{"formula": "NiAs-type scandium monotelluride", "xc": "AM05", "density of states within about 0.4 eV of the Fermi level [states/eV per atom]": 0.818}